Q: What does HSE06 give for a Ga dangling bond (backed by three N) near the interface of SiO2 on the polar faces of GaN (0.7 Å into the GaN from interface 1, the Ga face, (0001), of GaN against SiO2) (remark: one site in one model; one charge is only metastable; this method failed its lab check on Si and SiC)?
A: The energy of the 0/-1 transition level relative to the valence-band edge of GaN is 3.76 eV, the (0/-1) charge transition level below the CBM of GaN is -0.55 eV, the defect level (0/-1) above E$_{V}$ of a-SiO$_{2}$ is 4.80 eV and the E$_{CBM}$(a-SiO$_{2}$) − ε(0/-1) is 2.67 eV.